When S at the O site near the interface of a-HfO<sub>2</sub> on ML MoS<sub>2</sub> (layer: amorphous HfO<sub>2</sub>, distance from interface 2: 5.5 Å, bonded atoms: 3 Hf) is calculated with HISS (remark: one site in one model; not converged with the cell's size; its depth differs with its charge; the same calculation in HSE06 missed its lab check), the trap energy above the valence band of 1L MoS<sub>2</sub>, +4/+2 transition is 1.47 eV and the trap energy above the valence band of 1L MoS<sub>2</sub>, +2/0 transition is 1.92 eV.
When an O vacancy near the interface of amorphous SiO2 on monolayer MoS2 (5.1 Å into the amorphous SiO2 from interface 1, at a site bonded to 2 Si) is calculated with TASK (remark: one site in one model; a metastable level in HSE06; not converged with the cell's size; the same calculation in HSE06 missed its lab check), the trap energy above the valence band of 1L MoS<sub>2</sub>, +2/+1 transition is 0.65 eV.
When an O vacancy near the interface of amorphous Al2O3 on monolayer MoS2 (6.3 Å into the amorphous Al2O3 from interface 2, at a site bonded to 3 Al) is calculated with TASK (remark: one site in one model; one charge is only metastable; includes a wider rearrangement of the stack; not converged with the cell's size; an unsure charge correction; a lower structure may be missing; the same calculation in HSE06 missed its lab check), the trap energy above the valence band of 1L MoS<sub>2</sub>, +2/+1 transition is 4.16 eV.